First-principles data

MACE-MPA-0 (machine-learned potential) gives Ni2Ir2GeSi [P4/mmm] a shear modulus (Hill average) of 57.09 GPa, a Young's modulus (Hill average) of 155.1 GPa, an elastic constant C11 of 270.2 GPa, an elastic constant C12 of 159.9 GPa, an elastic constant C13 of 125.3 GPa and an elastic constant C33 of 280.7 GPa.
MS2 predicts that ZrPd2Cu [I4/mmm] has a density of states within about 0.2 eV of the Fermi level of 0.392 states/eV per atom and a mean Fermi velocity of 5.168 10⁵ m/s.
HSE06 hybrid DFT gives Ni2AgCu5 [C2/m] (-1% biaxial strain in the (010) plane) a net magnetic moment of 0.23 μB/atom.
SevenNet-0 (machine-learned potential) predicts that IrRu5 [Cmmm] has a volume of 14.1 Å³/atom.
optB88-vdW gives MnGeSb2O8 [Cmmm] (remark: not the ground state; doubtful: it includes the strain energy of another functional's geometry) a formation energy of -1.52 eV/atom.
DFT (PBEsol) gives InGa2AlAs4 [I-4] a hole mass (harmonic mean over directions) of 0.091 m_e, a shear modulus (Hill average) of 37.09 GPa, a Young's modulus (Hill average) of 93.80 GPa, an elastic constant C11 of 100.7 GPa and an elastic constant C12 of 49.55 GPa.
PET-OMat-S (machine-learned potential) predicts that half-Heusler TiCoAs [F-43m] has a volume of 14.7 Å³/atom.
optB86b-vdW+SOC gives CaFeSb2 [P4/nmm] (at 3 GPa) a net magnetic moment of 0.00 μB/atom.